First-principles data

Crystal & Symmetry & Method & Shear modulus G [GPa] & Modulus of elasticity [GPa] \\
\hline
monoclinic HInLi2O8P2 & P2_1, #4 & DFT-r2SCAN & 47 & 121 \\
rhombohedral K6Li2MnW6O24·12H2O & R-3m, #166 & r2SCAN+U+rVV10 & 9 & 26 \\
trigonal calcium beryllium phosphide CaBe2P2 & P-3m1, #164 & DFT-r2SCAN & 66 & 156 \\
rocksaline MgN2W & - & DFT-r2SCAN & 214 & 512 \\